{"compound": "FeBi2F8", "space_group": "C2/m", "method": "PBEsol", "lowest optical phonon at the zone centre (negative if imaginary) [cm⁻¹]": 71.74}
{"compound": "YInSe3", "space_group": "No. 161", "method": "PET-MAD-S 1.6+D3(BJ) (machine-learned potential)", "lowest optical phonon at the zone centre (negative if imaginary) [cm⁻¹]": 56.71}
{"compound": "HfZr3Sb2P2", "space_group": "P3m1", "method": "PBEsol", "lowest optical phonon at the zone centre (negative if imaginary) [cm⁻¹]": 89.37}
{"compound": "Tl3OAt", "space_group": "No. 194", "method": "PET-MAD-S 1.6 (machine-learned potential)", "lowest optical phonon at the zone centre (negative if imaginary) [cm⁻¹]": 22.64}
{"compound": "Hf2ZrS3Se3", "space_group": "P31m", "method": "rVV10", "lowest optical phonon at the zone centre (negative if imaginary) [cm⁻¹]": 53.42}
{"compound": "Hf6SnC", "space_group": "R-3", "method": "PET-OMAD-S (machine-learned potential)", "lowest optical phonon at the zone centre (negative if imaginary) [cm⁻¹]": 76.53}
{"compound": "CaYO4", "space_group": "No. 8", "method": "PBEsol", "lowest optical phonon at the zone centre (negative if imaginary) [cm⁻¹]": 138.2}
{"compound": "In2TeS4", "space_group": "No. 87", "method": "PBEsol", "lowest optical phonon at the zone centre (negative if imaginary) [cm⁻¹]": 56.89}
{"compound": "Li4ZnN2", "space_group": "No. 166", "method": "PET-OMAD-S+D3(BJ) (machine-learned potential)", "lowest optical phonon at the zone centre (negative if imaginary) [cm⁻¹]": 211.6}
{"compound": "Rh2Ni", "space_group": "No. 59", "method": "MACE-MPA-0 (machine-learned potential)", "lowest optical phonon at the zone centre (negative if imaginary) [cm⁻¹]": 88.32}
{"compound": "Zr3Fe2Rh", "space_group": "No. 123", "method": "PBEsol", "lowest optical phonon at the zone centre (negative if imaginary) [cm⁻¹]": 69.65}
{"compound": "PbCdSnTe3", "space_group": "No. 44", "method": "PET-OMat-S (machine-learned potential)", "lowest optical phonon at the zone centre (negative if imaginary) [cm⁻¹]": -39.84}
{"compound": "Ca2RhAl", "space_group": "No. 160", "method": "PET-OMAD-S (machine-learned potential)", "lowest optical phonon at the zone centre (negative if imaginary) [cm⁻¹]": 116.5}
{"compound": "Ta5Pt", "space_group": "No. 12", "method": "EAM (force field)", "lowest optical phonon at the zone centre (negative if imaginary) [cm⁻¹]": 68.79}
{"compound": "PdAuSnSb", "space_group": "No. 156", "method": "PBEsol", "lowest optical phonon at the zone centre (negative if imaginary) [cm⁻¹]": 66.29}
{"compound": "Ru2CoNi2Al5", "space_group": "No. 123", "method": "PBEsol", "lowest optical phonon at the zone centre (negative if imaginary) [cm⁻¹]": 92.14}
{"compound": "Zr2Ru3PdSi3", "space_group": "Amm2", "method": "PET-OMAD-S (machine-learned potential)", "lowest optical phonon at the zone centre (negative if imaginary) [cm⁻¹]": 112.4}
{"compound": "HfNb2Mo", "space_group": "No. 123", "method": "PBEsol", "lowest optical phonon at the zone centre (negative if imaginary) [cm⁻¹]": 103.4}
{"compound": "Sc2ZrN2", "space_group": "No. 166", "method": "PBEsol", "lowest optical phonon at the zone centre (negative if imaginary) [cm⁻¹]": 157.9}
{"compound": "CoNi2Ga3", "space_group": "No. 123", "method": "SevenNet-0 (machine-learned potential)", "lowest optical phonon at the zone centre (negative if imaginary) [cm⁻¹]": 91.03}
{"compound": "Y5PtSe4", "space_group": "No. 139", "method": "PET-OMat-S (machine-learned potential)", "lowest optical phonon at the zone centre (negative if imaginary) [cm⁻¹]": 36.24}
{"compound": "Hf2RuAu6", "space_group": "No. 12", "method": "PET-OMat-S (machine-learned potential)", "lowest optical phonon at the zone centre (negative if imaginary) [cm⁻¹]": 55.26}
{"compound": "Ra2SrPo3", "space_group": "No. 164", "method": "PET-MAD-S 1.6 (machine-learned potential)", "lowest optical phonon at the zone centre (negative if imaginary) [cm⁻¹]": 44.15}
{"compound": "W6Ag", "space_group": "No. 148", "method": "EAM (force field)", "lowest optical phonon at the zone centre (negative if imaginary) [cm⁻¹]": 86.61}